Calculated properties

- monoclinic Au<sub>3</sub>Ag<sub>2</sub>Mg<sub>2</sub> (C2/m, no. 12): r²SCAN states at the Fermi level per eV per atom of its element (Ag 4d) 0.035, states at the Fermi level per eV per atom of its element (Au 5d) 0.051
- tetragonal SnNi<sub>3</sub>La<sub>2</sub>Ge<sub>4</sub> (P-4m2, no. 115): r²SCAN states at the Fermi level per eV per atom of its element (Ge 4p) 0.20
- tetragonal Ni<sub>9</sub>Fe<sub>2</sub>W (P4/mmm, no. 123): r²SCAN states at the Fermi level per eV per atom of its element (W 5d) 0.69, states at the Fermi level per eV per atom of its element (Fe 3d) 0.43, states at the Fermi level per eV per atom of its element (Ni 3d) 0.42
- Zn2Ga6Al3 (R-3m): r²SCAN states at the Fermi level per eV per atom of its element (Zn 3d) 0.011, states at the Fermi level per eV per atom of its element (Ga 4s) 0.11, states at the Fermi level per eV per atom of its element (Ga 4p) 0.23, states at the Fermi level per eV per atom of its element (Al 3p) 0.21
- tetragonal AuNb<sub>8</sub> (I4/mmm, no. 139): r²SCAN states at the Fermi level per eV per atom of its element (Nb 4d) 0.77, states at the Fermi level per eV per atom of its element (Au 5d) 0.14
- hexagonal Bi<sub>2</sub>MgSc<sub>6</sub> (P-62m, no. 189): r²SCAN states at the Fermi level per eV per atom of its element (Sc 3d) 1.07, states at the Fermi level per eV per atom of its element (Bi 6s) 0.003, states at the Fermi level per eV per atom of its element (Bi 6p) 0.043
- tetragonal Pd<sub>7</sub>HfGe<sub>2</sub> (I4/mmm, no. 139): r²SCAN states at the Fermi level per eV per atom of its element (Hf 5d) 0.21, states at the Fermi level per eV per atom of its element (Pd 4d) 0.11, states at the Fermi level per eV per atom of its element (Ge 4s) 0.051, states at the Fermi level per eV per atom of its element (Ge 4p) 0.29
- cubic Al<sub>4</sub>MgSc (F-43m, no. 216): r²SCAN states at the Fermi level per eV per atom of its element (Sc 3d) 1.31, states at the Fermi level per eV per atom of its element (Al 3p) 0.30